tetragonal (P42/nmc) HfO$_2$:Y,H with Y at a cation-site fraction of 3.12% and H at an anion-site fraction of 1.56%, stress-free, Hf$_{31}$YO$_{63}$H SQS supercell, one configuration; r2SCAN+rVV10; average effective coordination number of H: 2.6; average bond length l$_{av}$ of H: 2.122 Å